Computed values

r²SCAN + T-matrix and Boltzmann transport predicts that H_i in cubic diamond (carbon) (neutral, 1 unpaired electron, 1e20 defects/cm³) (remark: this method missed its lab check; leaves out scattering by the defect's spin or reorientation) has an average phonon-defect scattering rate at 4 THz of 0.060 ns⁻¹, an average phonon-defect scattering rate at 6 THz of 0.33 ns⁻¹, an average phonon-defect scattering rate at 8 THz of 1.2 ns⁻¹, an average phonon-defect scattering rate at 12 THz of 10 ns⁻¹, an average phonon-defect scattering rate at 16 THz of 83 ns⁻¹ and an average phonon-defect scattering rate at 24 THz of 63 ns⁻¹. HSE06 (partly with r²SCAN force constants) + T-matrix and Boltzmann transport predicts that Sb_Al in alpha-aluminum oxide (space group R-3c, No. 167) (charge -2, Sb relaxed off the site, no free-carrier scattering, 1e20 defects/cm³) (remark: the same calculation in r2SCAN missed its lab check on dopants that give free carriers; the defect's scattering is probably a little low; the change in the bonds probably reaches beyond the atoms calculated) has an average phonon-defect scattering rate at 2 THz of 4.9 ns⁻¹, an average phonon-defect scattering rate at 3 THz of 55 ns⁻¹, an average phonon-defect scattering rate at 4 THz of 560 ns⁻¹, an average phonon-defect scattering rate at 6 THz of 330 ns⁻¹, an average phonon-defect scattering rate at 8 THz of 250 ns⁻¹ and an average phonon-defect scattering rate at 12 THz of 290 ns⁻¹. PBEsol (partly with r²SCAN force constants) + T-matrix and Boltzmann transport predicts that H on As's site in zinc-blende GaAs (space group F-43m) (charge -2, H relaxed off the site, like an interstitial beside a vacancy, no free-carrier scattering, 1e20 defects/cm³) (remark: the same calculation in r2SCAN missed its lab check on dopants that give free carriers; the defect's scattering is probably a little low; from a small supercell, whose images affect the defect strongly; rough, as an atom is too loosely held to be harmonic; rough, as it relaxed to another structure than r2SCAN's; that move may be an artifact of one k-point; rough, as its distortion may be an artifact of one k-point) has an average phonon-defect scattering rate at 0.5 THz of 5.4 ns⁻¹, an average phonon-defect scattering rate at 1 THz of 31 ns⁻¹, an average phonon-defect scattering rate at 1.5 THz of 68 ns⁻¹, an average phonon-defect scattering rate at 2 THz of 86 ns⁻¹, an average phonon-defect scattering rate at 3 THz of 93 ns⁻¹ and an average phonon-defect scattering rate at 4 THz of 200 ns⁻¹. PBEsol (partly with r²SCAN force constants) + T-matrix and Boltzmann transport predicts that Al_i in 4H-silicon carbide (4H polytype, charge +3, no free-carrier scattering, 1e20 defects/cm³) (remark: the same calculation in r2SCAN missed its lab check on dopants that give free carriers; the defect's scattering is probably a little low) has an average phonon-defect scattering rate at 2 THz of 0.14 ns⁻¹, an average phonon-defect scattering rate at 3 THz of 0.77 ns⁻¹, an average phonon-defect scattering rate at 4 THz of 2.8 ns⁻¹, an average phonon-defect scattering rate at 6 THz of 26 ns⁻¹, an average phonon-defect scattering rate at 8 THz of 160 ns⁻¹ and an average phonon-defect scattering rate at 12 THz of 210 ns⁻¹. r²SCAN + T-matrix and Boltzmann transport gives Mg_B in BN (boron nitride) (space group F-43m, No. 216) (charge +1, 2 unpaired electrons, no free-carrier scattering, 1e20 defects/cm³) (remark: this method missed its lab check on dopants that give free carriers; the defect's scattering is probably a little low; leaves out scattering by the defect's spin or reorientation; rough, as its spin state depends on the k-points; sensitive to a small gap between the defect's levels) an average phonon-defect scattering rate at 3 THz of 0.42 ns⁻¹, an average phonon-defect scattering rate at 4 THz of 1.6 ns⁻¹, an average phonon-defect scattering rate at 6 THz of 16 ns⁻¹, an average phonon-defect scattering rate at 8 THz of 270 ns⁻¹, an average phonon-defect scattering rate at 12 THz of 120 ns⁻¹ and an average phonon-defect scattering rate at 16 THz of 120 ns⁻¹. r²SCAN + T-matrix and Boltzmann transport gives Hf_Zn in ZnInGaO4 (indium gallium zinc oxide) (space group R3m, No. 160) (ordered model, charge +2, no free-carrier scattering, 1e20 defects/cm³) (remark: this method missed its lab check on dopants that give free carriers; the defect's scattering is probably a little low; the real, disordered material conducts heat much less well) an average phonon-defect scattering rate at 0.5 THz of 0.027 ns⁻¹, an average phonon-defect scattering rate at 1 THz of 0.50 ns⁻¹, an average phonon-defect scattering rate at 1.5 THz of 3.4 ns⁻¹, an average phonon-defect scattering rate at 2 THz of 20 ns⁻¹, an average phonon-defect scattering rate at 3 THz of 66 ns⁻¹ and an average phonon-defect scattering rate at 4 THz of 54 ns⁻¹. r²SCAN + T-matrix and Boltzmann transport predicts that Mo_In in InP (indium phosphide) (charge +1, 2 unpaired electrons, no free-carrier scattering, 1e20 defects/cm³) (remark: this method missed its lab check on dopants that give free carriers; the defect's scattering is probably a little low; leaves out scattering by the defect's spin or reorientation) has an average phonon-defect scattering rate at 0.5 THz of 0.011 ns⁻¹, an average phonon-defect scattering rate at 1 THz of 0.42 ns⁻¹, an average phonon-defect scattering rate at 1.5 THz of 5.9 ns⁻¹, an average phonon-defect scattering rate at 2 THz of 28 ns⁻¹ and an average phonon-defect scattering rate at 3 THz of 53 ns⁻¹. r²SCAN + T-matrix and Boltzmann transport gives F_i in c-boron arsenide (charge +1, no free-carrier scattering, 1e20 defects/cm³) (remark: this method missed its lab check on dopants that give free carriers; rough, as an atom is too loosely held to be harmonic; its structure depends on the supercell's size) an average phonon-defect scattering rate at 1.5 THz of 0.12 ns⁻¹, an average phonon-defect scattering rate at 2 THz of 0.43 ns⁻¹, an average phonon-defect scattering rate at 3 THz of 6.2 ns⁻¹, an average phonon-defect scattering rate at 4 THz of 55 ns⁻¹, an average phonon-defect scattering rate at 6 THz of 49 ns⁻¹ and an average phonon-defect scattering rate at 8 THz of 41 ns⁻¹. HSE06 (partly with r²SCAN force constants) + T-matrix and Boltzmann transport gives Cd on Ga's site in wurtzite GaN (space group P63mc) (charge -1, no free-carrier scattering, 1e20 defects/cm³) (remark: the same calculation in r2SCAN missed its lab check on dopants that give free carriers; the defect's scattering is probably a little low) an average phonon-defect scattering rate at 1 THz of 0.064 ns⁻¹, an average phonon-defect scattering rate at 1.5 THz of 0.42 ns⁻¹, an average phonon-defect scattering rate at 2 THz of 2.1 ns⁻¹, an average phonon-defect scattering rate at 3 THz of 94 ns⁻¹, an average phonon-defect scattering rate at 4 THz of 68 ns⁻¹ and an average phonon-defect scattering rate at 6 THz of 44 ns⁻¹. PBEsol (partly with r²SCAN force constants) + T-matrix and Boltzmann transport predicts that Ni_i in AlN (aluminum nitride) (charge +2, 2 unpaired electrons, no free-carrier scattering, 1e20 defects/cm³) (remark: the same calculation in r2SCAN missed its lab check on dopants that give free carriers; the defect's scattering is probably a little low; leaves out scattering by the defect's spin or reorientation) has an average phonon-defect scattering rate at 2 THz of 0.95 ns⁻¹, an average phonon-defect scattering rate at 3 THz of 6.5 ns⁻¹, an average phonon-defect scattering rate at 4 THz of 35 ns⁻¹, an average phonon-defect scattering rate at 6 THz of 160 ns⁻¹, an average phonon-defect scattering rate at 8 THz of 120 ns⁻¹ and an average phonon-defect scattering rate at 12 THz of 140 ns⁻¹. r²SCAN + T-matrix and Boltzmann transport predicts that C_O in ZnO (zinc oxide) (neutral, 2 unpaired electrons, 1e20 defects/cm³) (remark: this method missed its lab check; leaves out scattering by the defect's spin or reorientation; the change in the bonds probably reaches beyond the atoms calculated; the longest shear waves are probably too slow) has an average phonon-defect scattering rate at 0.5 THz of 0.18 ns⁻¹ and an average phonon-defect scattering rate at 1 THz of 1.9 ns⁻¹. HSE06 (partly with r²SCAN force constants) + T-matrix and Boltzmann transport predicts that Cu_Si in Si (silicon) (charge -1, no free-carrier scattering, 1e20 defects/cm³) (remark: the same calculation in r2SCAN missed its lab check on dopants that give free carriers; rough, as its electronic state depends on the k-points; the force constants are rough) has an average phonon-defect scattering rate at 1 THz of 1.9 ns⁻¹, an average phonon-defect scattering rate at 1.5 THz of 18 ns⁻¹, an average phonon-defect scattering rate at 2 THz of 220 ns⁻¹, an average phonon-defect scattering rate at 3 THz of 230 ns⁻¹, an average phonon-defect scattering rate at 4 THz of 160 ns⁻¹ and an average phonon-defect scattering rate at 6 THz of 120 ns⁻¹. HSE06 (partly with r²SCAN force constants) + T-matrix and Boltzmann transport gives Mg_Be in bromellite (beryllium oxide) (charge -2, no free-carrier scattering, 1e20 defects/cm³) (remark: the same calculation in r2SCAN missed its lab check on dopants that give free carriers; the defect's scattering is probably a little low) an average phonon-defect scattering rate at 3 THz of 120 ns⁻¹, an average phonon-defect scattering rate at 4 THz of 420 ns⁻¹, an average phonon-defect scattering rate at 6 THz of 160 ns⁻¹, an average phonon-defect scattering rate at 8 THz of 290 ns⁻¹, an average phonon-defect scattering rate at 12 THz of 230 ns⁻¹ and an average phonon-defect scattering rate at 16 THz of 250 ns⁻¹. HSE06 (partly with r²SCAN force constants) + T-matrix and Boltzmann transport gives Au on Ga's site in β-Ga2O3 (space group C2/m) (octahedral Ga site, charge +2, no free-carrier scattering, 1e20 defects/cm³) (remark: the same calculation in r2SCAN missed its lab check on dopants that give free carriers; the defect's scattering is probably a little low; the longest shear waves are probably too slow) an average phonon-defect scattering rate at 1 THz of 0.50 ns⁻¹. PBEsol (partly with r²SCAN force constants) + T-matrix and Boltzmann transport predicts that Ta on B's site in zinc-blende BP (space group F-43m) (charge +2, Ta relaxed off the site, no free-carrier scattering, 1e20 defects/cm³) (remark: the same calculation in r2SCAN missed its lab check on dopants that give free carriers; from a small supercell, whose images affect the defect strongly) has an average phonon-defect scattering rate at 1.5 THz of 2.0 ns⁻¹, an average phonon-defect scattering rate at 2 THz of 10 ns⁻¹, an average phonon-defect scattering rate at 3 THz of 580 ns⁻¹, an average phonon-defect scattering rate at 4 THz of 220 ns⁻¹, an average phonon-defect scattering rate at 6 THz of 130 ns⁻¹ and an average phonon-defect scattering rate at 8 THz of 170 ns⁻¹. PBEsol (partly with r²SCAN force constants) + T-matrix and Boltzmann transport predicts that Br on Ge's site in zinc-blende GeSi (space group F-43m) (ordered model, charge +1, no free-carrier scattering, 1e20 defects/cm³) (remark: the same calculation in r2SCAN missed its lab check on dopants that give free carriers; rough, as its electronic state depends on the k-points; the real, disordered material conducts heat much less well) has an average phonon-defect scattering rate at 0.5 THz of 0.091 ns⁻¹, an average phonon-defect scattering rate at 1 THz of 1.8 ns⁻¹, an average phonon-defect scattering rate at 1.5 THz of 29 ns⁻¹, an average phonon-defect scattering rate at 2 THz of 120 ns⁻¹, an average phonon-defect scattering rate at 3 THz of 96 ns⁻¹ and an average phonon-defect scattering rate at 4 THz of 110 ns⁻¹. HSE06 (partly with r²SCAN force constants) + T-matrix and Boltzmann transport gives S_O in MgO (magnesium oxide) (neutral, 1e20 defects/cm³) (remark: the same calculation in r2SCAN missed its lab check) an average phonon-defect scattering rate at 2 THz of 0.13 ns⁻¹, an average phonon-defect scattering rate at 3 THz of 0.86 ns⁻¹, an average phonon-defect scattering rate at 4 THz of 3.8 ns⁻¹, an average phonon-defect scattering rate at 6 THz of 64 ns⁻¹, an average phonon-defect scattering rate at 8 THz of 190 ns⁻¹ and an average phonon-defect scattering rate at 12 THz of 190 ns⁻¹. PBEsol (partly with r²SCAN force constants) + T-matrix and Boltzmann transport predicts that F_i in GaP (gallium phosphide) (charge -1, no free-carrier scattering, 1e20 defects/cm³) (remark: the same calculation in r2SCAN missed its lab check on dopants that give free carriers; the defect's scattering is probably a little low) has an average phonon-defect scattering rate at 0.5 THz of 0.013 ns⁻¹, an average phonon-defect scattering rate at 1 THz of 0.25 ns⁻¹, an average phonon-defect scattering rate at 1.5 THz of 2.0 ns⁻¹, an average phonon-defect scattering rate at 2 THz of 32 ns⁻¹ and an average phonon-defect scattering rate at 3 THz of 55 ns⁻¹.